{"formula": "SnPtRuSc", "sg": "I-4m2, tetragonal", "case": "(100) surface plane, 8.6 Å thick", "xc": "vdW-DF3-opt1", "work function [eV]": 4.17}
{"formula": "Be2HgZnTe4", "sg": "P3m1", "xc": "PET-MAD-S 1.6 (machine-learned potential)", "elastic constant C44 [GPa]": 21.42, "Poisson's ratio (Hill average)": 0.281, "longitudinal speed of sound in a polycrystal [km/s]": 3.640, "transverse speed of sound in a polycrystal [km/s]": 2.010, "elastic Debye temperature [K]": 221.8}
{"formula": "Ge3Si", "sg": "C2, monoclinic", "case": "point defect Ga_Si (next to 3 Ge and 1 Si), site fraction 1/6", "xc": "rSCAN", "calculated widest gap near the Fermi level [eV]": 0.786, "calculated gap between filled and empty levels [eV]": 0.000}
{"formula": "BiAlO3", "sg": "P4mm", "case": "Hg substituting for Al, 1 in 8", "xc": "GAM", "remark": "doubtful: the moment doesn't fit the electron count, so bands are partly filled on this k-mesh", "net spin moment of the cell [μB]": 0.601, "largest spin moment on one atom [μB]": 0.055}